{"formula": "Al4 Sc1 Zr1", "sg": "F4̄3m, #216", "xc": "PBEsol", "remark": "without LO-TO splitting", "highest phonon wavenumber at q = 0 (without LO–TO splitting) [cm-1]": 484}
{"formula": "Bi2 F1 Ga1 O4", "sg": "C2/m, #12", "xc": "r2SCAN", "remark": "without LO-TO splitting", "highest phonon wavenumber at q = 0 (without LO–TO splitting) [cm-1]": 541}